Calculated properties

Within DFT (r2SCAN), the (110) surface of Y5Bi4Se [I4/m] (20.6 Å film) is found to have a WF of 3.7 eV. Within DFT (PBEsol), Ni₂SnSb (11-20) [P-6m2, No. 187] (5.9-Å-thick slab) is found to have a WF of 4.5 eV. The (001) surface of Pd2Te [I4/mmm] (12.3 Å film) was studied in r2SCAN+rVV10, where its WF equals 4.4 eV. The (110) surface of Ti4RuFe3 [P4/mmm] (8.4 Å film) was studied in hybrid DFT (HSE06), where its WF equals 4.6 eV. Within DFT (r2SCAN), the (101) surface of MgSc5Zn4 [P4/mmm] (9.7 Å film) is found to have a WF of 3.7 eV. The (010) surface of HfZr2TiN4 [C2/m] (6.3 Å film) was studied in AM05, where its WF equals 2.6 eV. Within hybrid DFT (HSE06), NiCu (001) [I4₁/amd, No. 141] (15.7-Å-thick slab) (remark: doubtful) is found to have a WF of 4.1 eV. Mn₃Ga₂Al (010) [Cmmm, No. 65] (11.4-Å-thick slab) was studied in DFT (r2SCAN), where its WF equals 4.4 eV. Within PBEsol+SOC, Pt₅NiCu₆ (001) [Immm, No. 71] (5.7-Å-thick slab) is found to have a WF of 5.3 eV. MnGaSi (001) [I4/mmm, No. 139] (9.2-Å-thick slab) was studied in DFT (r2SCAN), where its WF equals 3.6 eV. Pd₆Cu₂Ge (001) [C2/m, No. 12] (15.4-Å-thick slab) was studied in optB86b-vdW, where its WF equals 4.7 eV. Within r2SCAN+D4, Li₂CdTl (110) [F-43m, No. 216] (7.1-Å-thick slab) is found to have a WF of 3.9 eV. Within DFT (r2SCAN), TaNbMoMn (110) [F-43m, No. 216] (8.8-Å-thick slab) is found to have a WF of 4.6 eV. Zr₄CN₃ (110) [P4/mmm, No. 123] (4.6-Å-thick slab) was studied in hybrid DFT (HSE06), where its WF equals 2.3 eV. Within HSEsol+SOC, Sr₂SnSb₂ (100) [P4/mbm, No. 127] (8.2-Å-thick slab) is found to have a WF of 2.7 eV. YPd₂Sn (10-10) [P6₃/mmc, No. 194] (7.8-Å-thick slab) was studied in r2SCAN+SOC, where its WF equals 3.6 eV.